[r²SCAN (VASP, free layers: 2, k points: 12, layers: 4)] O/Ag(111) system at an applied strain of +3%: energy of adsorption of oxygen at 1/4 ML surface coverage = -0.62 eV, work function change at 1/4 ML = 1.12 eV
[r²SCAN (VASP, four layers)] O adsorbed on monolayer Re on Ir/Pd(111) under -3.3% strain: energy of adsorption of oxygen at 1/4 ML surface coverage = -3.28 eV, O adsorption energy (θ = 1/4 → 1/2 ML) = -3.23 eV